First-principles data

intermetallic Fe₃Ni₅ (R-3m), at 2.5 GPa; r2SCAN; D(E) averaged from about 0.2 eV below to about 0.2 eV above EF: 0.810 states/eV per atom; near-EF spin polarization: -66.00 %; maximum atom-resolved spin moment: 2.904 μB